Cu2MgGeSe4 (I-42m), free holes / HSE06 + spin-orbit coupling / S (900 K, doping 1e+18 cm⁻³) 696 μV K⁻¹ / S (900 K, doping 1e+19 cm⁻³) 503 μV K⁻¹ / S (900 K, doping 1e+20 cm⁻³) 311 μV K⁻¹ / S (900 K, doping 1e+21 cm⁻³) 149 μV K⁻¹
Ag3PO4 (silver phosphate) (I-42m), free holes / HSE06 + spin-orbit coupling / S (900 K, doping 1e+18 cm⁻³) 793 μV K⁻¹ / S (900 K, doping 1e+19 cm⁻³) 595 μV K⁻¹ / S (900 K, doping 1e+20 cm⁻³) 397 μV K⁻¹ / S (900 K, doping 1e+21 cm⁻³) 203 μV K⁻¹
TlC3H2Se (P-1), holes / r²SCAN + spin-orbit coupling / S (900 K, doping 1e+18 cm⁻³) 711 μV K⁻¹ / S (900 K, doping 1e+19 cm⁻³) 514 μV K⁻¹ / S (900 K, doping 1e+20 cm⁻³) 317 μV K⁻¹ / S (900 K, doping 1e+21 cm⁻³) 129 μV K⁻¹
GaC4N2H4Cl3 (C2/c), n-type carriers / HSE06 + spin-orbit coupling / S (900 K, doping 1e+18 cm⁻³) -757 μV K⁻¹ / S (900 K, doping 1e+19 cm⁻³) -558 μV K⁻¹ / S (900 K, doping 1e+20 cm⁻³) -360 μV K⁻¹ / S (900 K, doping 1e+21 cm⁻³) -157 μV K⁻¹
IrBiAs (P21/c), n-type carriers / r²SCAN + spin-orbit coupling (remark: The undoped crystal's own electrons and holes change the coefficient by 10 μV/K or more up to 10¹⁹ per cm³ at 300 K, up to 10¹⁹ at 600 K and up to 10²⁰ at 900 K, and the second set's often at heavier doping and lower temperature too. Those values, of which some even have their sign reversed, hang on the gap, and on giving electrons and holes the same relaxation time. r2SCAN usually makes a gap too narrow. HSE06 gives these bands a gap of 0.35 eV) / S (900 K, doping 1e+18 cm⁻³) -2 μV K⁻¹ / S (900 K, doping 1e+19 cm⁻³) -25 μV K⁻¹ / S (900 K, doping 1e+20 cm⁻³) -154 μV K⁻¹ / S (900 K, doping 1e+21 cm⁻³) -93 μV K⁻¹
BaTi2O5 (barium dititanate) (C2), free holes / r²SCAN + spin-orbit coupling / S (900 K, doping 1e+18 cm⁻³) 748 μV K⁻¹ / S (900 K, doping 1e+19 cm⁻³) 550 μV K⁻¹ / S (900 K, doping 1e+20 cm⁻³) 352 μV K⁻¹ / S (900 K, doping 1e+21 cm⁻³) 158 μV K⁻¹
CuSnSbSe3 (P21/m), n-type carriers / r²SCAN + spin-orbit coupling (remark: The undoped crystal's own electrons and holes change the coefficient by 10 μV/K or more up to 10¹⁹ per cm³ at 600 K and up to 10²⁰ at 900 K, and the second set's often at heavier doping and lower temperature too. Those values hang on the gap, and on giving electrons and holes the same relaxation time. r2SCAN usually makes a gap too narrow. HSE06 gives these bands a gap of 0.66 eV) / S (900 K, doping 1e+18 cm⁻³) -30 μV K⁻¹ / S (900 K, doping 1e+19 cm⁻³) -129 μV K⁻¹ / S (900 K, doping 1e+20 cm⁻³) -281 μV K⁻¹ / S (900 K, doping 1e+21 cm⁻³) -123 μV K⁻¹
Al(SO4)F (C2/c), electrons / HSE06 + spin-orbit coupling / S (900 K, doping 1e+18 cm⁻³) -553 μV K⁻¹ / S (900 K, doping 1e+19 cm⁻³) -356 μV K⁻¹ / S (900 K, doping 1e+20 cm⁻³) -171 μV K⁻¹